Computed values

formula  space group  case  theory  remark  result
amorphous SiO2 with 4.1 OH per nm²  -  band of the twist of CH2 bonded to two C (one mode per cell) at the reacting site after the step O-H* + O-Si(nPr)Cl2* → (O)2Si(nPr)Cl* + HCl (earlier: Si(nPr)Cl3 binds at O-H and loses Cl as HCl), 1.5 nm² cell  DFT-PBEsol  such values missed their lab check in r2SCAN+rVV10; one small patch, and a learned potential made the glass; the product may have lower forms  ω$_{harm}$ 1283 cm-1
ordered Hf$_{0.5}$Zr$_{0.5}$O$_2$  Pc  pair made of Si at the Hf position and F at the O position (Si$_{Hf}$–F$_{O}$), polar orthorhombic phase, Hf and Zr in alternate (001) planes, charge +1, at a 3-fold site of O, C1 symmetry, local vibrational mode: the 2nd highest of 3, mainly a stretch of O-Si  PBEsol at r²SCAN's lattice  its lab check passed, but had no case like this  harmonic vibrational wavenumber 898 cm-1
monoclinic HfO2  P21/c  Si on Hf's site next to Zr on Hf's site, charge -1, C1 symmetry, local vibrational mode: the 2nd highest of 2, mainly a stretch of O-Si  RPBE at r²SCAN's lattice  its lab check passed, but had no case like this; may lie within the host's longitudinal optical band  harmonic vibrational wavenumber 794 cm-1
C  Fd-3m  B on C's site next to interstitial C, charge 0, C1 but nearly Cs symmetry, local vibrational mode: the highest of 2, mainly a stretch of C-C  HSE06 at r²SCAN's lattice  -  harmonic vibrational wavenumber 2118 cm-1